First-principles data

## ordered In0.5Ga0.5S, 2D sheet
PBE+D3 results
remark: doubtful
electron affinity: 4.42 eV

## Ga3PAs2 (Imm2), (100) surface, 4.0 Å thin film
revPBE results
electron affinity: 3.36 eV

## In2GaAs2Sb (P3m1), (11-20) surface, 4.4 Å thin film
GGA-PBE results
electron affinity: 3.73 eV

## ordered Ga0.5Al0.5P (R3m), (11-20) surface, 7.7 Å thin film
GGA-PBE results
electron affinity: 4.17 eV

## InGaN2 (Pmc21), (010) surface, 17.5 Å film
GGA-PBE results
electron affinity: 4.35 eV

## ZrO2, slab cut parallel to the (001) plane, roughly 8 Å in thickness, outermost O sites occupied by Se
PBE+SOC results
electron affinity: 4.95 eV

## BiInS3 (P21/m), (010) surface, 5.8 Å thin film
GGA-PBEsol results
electron affinity: 4.28 eV

## ScAsSeTe2, 2D sheet
GGA-PBE results
remark: doubtful
electron affinity: 5.14 eV

## skippenite (Bi2Se2Te), 2D sheet, N = 2 layers
r2SCAN+rVV10 results
electron affinity: 4.76 eV

## ZrF2, 2D sheet
GGA-PBE results
electron affinity: 3.11 eV

## rucklidgeite (PbBi2Te4) (R-3m), sheet, 2 layers
r2SCAN+rVV10 results
electron affinity: 4.34 eV

## ordered Mg0.5Cd0.25Zn0.25O (P3m1), (11-20) surface, 8.2 Å thin film
DFT-LDA results
electron affinity: 4.29 eV

## SrCl2, slab cut parallel to the (010) plane, roughly 13 Å in thickness, outermost Cl sites occupied by Br
GGA-PBEsol results
electron affinity: 2.69 eV

## WMoTe3Se, sheet
rev-vdW-DF2 results
remark: doubtful
electron affinity: 3.94 eV

## MgHf2O5 (Cmcm), (001) surface, 15.5 Å thin film
GGA-PBEsol results
electron affinity: 1.75 eV

## wurtzite GaAs (P63mc), (11-20) surface, 10.2 Å thin film
PBE+D3(BJ) results
electron affinity: 3.83 eV
experiment: GaAs (cubic, F-43m): electron affinity 4.07 eV

## sinoite (Si2N2O), (110) surface, 14.1 Å thin film
PBE0@PBE results
electron affinity: 2.08 eV

## hexagonal InGaO3 (P63/mmc), (10-10) surface, 11.4 Å film
DFT-LDA results
electron affinity: 5.13 eV

## rhombohedral WS2, 2D sheet, N = 5 layers
PBE+D3(BJ) results
remark: doubtful
electron affinity: 4.22 eV

## SnSiO4 (Cmmm), (010) surface, 9.8 Å film
HSE06@PBE results
electron affinity: 5.47 eV

## Cd3SeS2 (Imm2), (100) surface, 6.3 Å thin film
HSE06@PBE results
electron affinity: 3.89 eV

## tetragonal AgGaS2, (110) surface, 8.2 Å thin film
rSCAN results
electron affinity: 4.35 eV

## Sb2S3 (Pnma), sheet, 2 layers
HSE06@PBE results
electron affinity: 3.93 eV

## SnSSe (Imma), (110) surface, 8.0 Å thin film
GGA-PBEsol results
electron affinity: 5.14 eV

## Cd2HgS2Se (P3m1), (11-20) surface, 4.3 Å thin film
GGA-PBE results
electron affinity: 4.09 eV

## monoclinic GaTe, 2D sheet, N = 2 layers
DFT-LDA results
electron affinity: 3.77 eV

## HgZnSeTe (R3m), (11-20) surface, 6.5 Å film
revPBE results
electron affinity: 3.78 eV

## rhombohedral Sb2Te3 (R-3m), 2D sheet, N = 2 layers
HSE06 hybrid DFT results
electron affinity: 4.28 eV

## ε-MoO3, 2D sheet, 1-layer slab
optB88-vdW results
electron affinity: 7.04 eV
experiment: MoO3 (Pnma): electron affinity 6.4 eV

## ordered PbSe0.5Te0.5 (R-3m), (11-20) surface, 9.0 Å thin film
GGA-PBE results
electron affinity: 3.74 eV

## SnSb2S2Te2, neutral sulfur-on-tellurium antisite defect (S_Te) (next to 3 Sb) in a sheet, supercell of 28 atoms at an in-plane biaxial strain of -0.5%
GGA-PBE results
remark: doubtful
electron affinity: 4.18 eV

## B2AlAsSb2 (P3m1), (11-20) surface, 3.8 Å film
r2SCAN meta-GGA results
electron affinity: 4.02 eV